First-principles data

Formula	System	Method	Remark	Result
H2 on F/Mo(321) at an F precoverage of 10.8 atoms/nm²	1.11 nm² cell	RPBE//rev-vdW-DF2	a rough estimate, and no saddle	energy to press the molecule through the layer, relative to the gas 0.80 eV
one adsorbed sodium atom on a dimerized Ge(100)-(2×1) surface whose dimer atoms each carry a single hydrogen atom	-	r2SCAN+rVV10	this method missed its lab check on barriers; it lies within the top layers, so is no ordinary adatom; may depend on the cell and k-mesh	hopping diffusion barrier in the easiest direction 0.033 eV; hopping diffusion barrier in the second easiest direction 0.350 eV